DFT results

r2SCAN+rVV10 run on CaLaTeSe (R3m) finished: unscreened free-electron (Drude) plasma energy = 3.48 eV, minimum principal-axis bare plasma energy ħω_p,min = 3.03 eV, lowest plasmon energy = 1.46 eV, width of the transparency window above the plasmon = 0.00 eV, opaque-surface solar absorptance α_sol = 66 %, daylight transmittance of a 10 nm film = 80 %
r2SCAN+U+rVV10 run on Ni3Ge2O5(OH)4 (#157) finished: magnetisation μ_0M = 0.38 T